Formula; Case; Method; Remark; log10 of the forward rate constant (s⁻¹) at 25 °C, starting from the adsorbed reactant; log10 of the forward rate constant (s⁻¹) at 250 °C, starting from the adsorbed reactant; log10 of the forward rate constant (s⁻¹) at 600 °C, starting from the adsorbed reactant
amorphous SiO2 with 1.4 free OH per nm²; etch step (*O)3Si(OH) + HF(g) + H2O(g) → (*O)3SiF + H2O(g) + H2O(g) (HF replacing OH, with H2O as the proton's relay), at the Si that starts bonded to O at 1.62, O at 1.63, O at 1.65 and O at 1.66 Å, whose 1.62 Å bond breaks, 1.45 nm² cell; transition-state theory on HSE06-D3(BJ)//r²SCAN+rVV10 with a ωB97M-V cluster correction; "r2SCAN+rVV10 missed its lab check on barriers; one patch of a glass that a learned potential made; one site of one small amorphous model; the products lie above the transition state; the surface is metastable, as it has a lower form"; -0.1; 4.8; 7.3